| crystal | space group | system | functional | remark | result |
|---|---|---|---|---|---|
| monoclinic Ge5Si(001) surface | P2_1/m | slab thickness 9.7 Å, H-passivated | optB88-vdW | doubtful: it includes the strain energy of another functional's geometry | surface energy relative to the bulk and H2 molecules 0.325 J/m² |
| rhombohedral Al4Ge2RhY | R-3m | v_Ge⁰, supercell size: 32 atoms, reference: pure elements | PBEsol | - | formation energy 2.1 eV |
| orthorhombic N3Sc2Y(100) surface | Pmmn | d_slab = 6.5 Å | r²SCAN+SOC | doubtful: it includes the strain energy of another functional's geometry | surface energy 2.4 J/m² |
| tetragonal Ge2MoZr2(100) surface | P4/mbm | d_slab = 13.6 Å | PBEsol | - | surface energy 2.4 J/m² |
| tetragonal AlCu2Se4Zn | I-42m | Ge_Al, 1 out of 4 | r²SCAN | - | density of states within about 0.4 eV of the Fermi level 0.457 states/eV per atom |
| monoclinic C4HfMoNb2(010) surface | C2/m | d_slab = 6.3 Å | HSE06 | - | theoretical band gap 0.0 eV |
| monoclinic F4KMn(010) surface | P2_1/c | d_slab = 7.7 Å | PBEsol+DMFT | - | theoretical band gap 3.8 eV |
| Eu2CN2Cl2 | C2/m | (010) surface, 10.3 Å film | HSE12 | - | magnetic moment 2.0 μB per atom |